Computed values

At the r2SCAN meta-GGA level, InGaZnO4 (R3m) with [Br_O] = 7.7×10²⁰ cm⁻³ (1.56% of all O sites) (crystal with Ga and Zn in separate layers, periodic array of neutral dopants, site beside 1 Ga and 3 Zn, at the undoped r2SCAN lattice, no spin-orbit coupling) (remark: the same calculation in HSE06 missed its lab check) shows a rise of the absorption edge (undoped host with as many electrons in rigid bands) of 1.005 eV, an optical effective mass (undoped host with as many electrons in rigid bands) of 0.391 m_e and a unscreened plasma energy (undoped host with as many electrons in rigid bands) of 1.64 eV.
At the r²SCAN+rVV10 level, perovskite BaZrO3:Si (1 Si_Zr per 8 f.u.) (stress-free, space group Cm) (remark: not checked against measurements; its symmetry isn't settled) shows a mean bond length of Ba of 2.931 Å, a shortest bond of Ba of 2.848 Å, an effective coordination number of Ba of 11.9, a largest displacement of Ba from its ideal site of 0.08 Å, a mean bond length of Zr of 2.084 Å and a shortest bond of Zr of 2.058 Å.
According to ωB97M-V//ωB97X-D3(BJ), the gas-phase dissociation CoCp(CO)(SMe2)⁻ (in loosely held pieces) → Co(CO)(SMe2) + Cp⁻ (remark: not checked against measurements; the double hybrid and the other functionals disagree; spin-contaminated) has a dissociation energy at 0 K of 1.85 eV.
At the r²SCAN on r²SCAN+rVV10 geometries level, a surface Cu atom (bonded to 9 Cu, and to Cl of the adsorbate; level with the adsorbate-free surface's top heavy atom; one of 3 alike) beside the adsorbed product of the step BCl3 → BCl2* + Cl* on Cu(111) (clean surface) (coverage 1.14 per nm²) (remark: the product may have lower forms) shows a Bader charge of Cu (ground state) of 0.14 e and a Bader charge of Cu (with the core hole, counting its charge) of 0.64 e.
At the r²SCAN on HSE06 geometries level, Y on the Zr site complexed with N on the O site in m-ZrO2 (charge +1, spin 1/2, on the O site with 3 Zr at a mean 2.09 Å, about C1 symmetry, nucleus: Zr with 7 O at 2.07 to 2.32 Å, 3.19 Å from the atom with the most spin) shows a quadrupole coupling eQVzz/h of ⁹¹Zr of -46.2 MHz and a net spin on the atom (in its Voronoi cell) of 0.007 electrons.
According to r²SCAN+rVV10, the reaction Hf-O + NH3 → Hf-NH2 + H-O of one molecule with one Hf-O bond in non-crystalline Hf2Si2O5N2 (at one 2.33 Å bond picked as typical, with the attacked Hf bonded to 5 O and 2 N, and the leaving O to 1 Si and 2 Hf at angles of 87° and 108° to the bond) (remark: barely checked against measurements; a learned potential made the glass; other bonds change too; probably about 0.2 eV too low, to judge by coupled cluster on molecules; the search is unsure in glasses with a metal; the attacked bond doesn't fully break) has a transition-state energy (relative to the free gas and the empty glass) of 1.56 eV.
According to RPBE//r²SCAN+rVV10, the etch step (*O)2Si(OH)2 + HF(g) + NH3(g) → (*O)SiF(OH)2 + *OH + NH3(g) (HF breaking the Si-O back bond, with NH3 as the proton's relay) on amorphous SiO2 with 4.1 OH per nm² (at a site where one Si atom starts bonded to O at 1.60, O at 1.63, O at 1.64, O at 1.64 Å, 1.45 nm² cell) (remark: not checked against measurements; a proton is already shared or passed in the adsorbed state; one patch of a glass that a learned potential made; one site of one small amorphous model; the surface is metastable, as it has a lower form) has a co-adsorption energy of both molecules before reaction (negative if bound) of -1.20 eV.
At the HSE06 on r²SCAN geometries level, a Zn atom (bonded to 4 O; to 5 O without the defect; 2.36 Å from the defect) at an O vacancy with one H 3.5 Å away (charge -1; as H on metal; the missing O was bonded to 1 In and 3 Zn; the metals nearest to the vacant site are In at 1.6 Å, In at 1.8 Å, Zn at 2.0 Å, Zn at 3.6 Å and In at 3.9 Å) in InGaZnO4 quenched into the amorphous state at 270 K ps⁻¹ (remark: such values missed their lab check; a learned potential made the glass; metals trap two of the electrons, and in HSE06 such forms are almost never as stable as charge +1; includes a lasting rearrangement of the glass) shows a quadrupole coupling C_Q of ⁶⁷Zn of 25.7 MHz.